Within SevenNet-0 (machine-learned potential), open-framework Si (Si24) (-0.5% equibiaxial strain in (010)) is found to have a lowest zone-center optical phonon frequency (negative if imaginary) of 52.43 cm^-1.
In2Ga3AsBi4 (Imm2) was studied in r²SCAN (remark: metallic, and in good metals electrons carry most of the heat; the lattice part leaves out scattering by electrons, so may be too high), where its lowest zone-center optical phonon frequency (negative if imaginary) equals 25.23 cm^-1, its average κL at room temperature equals 4.267 W/(m K) and its orientation-averaged phonon thermal conductivity at room temperature for isotopically pure material equals 4.279 W/(m K).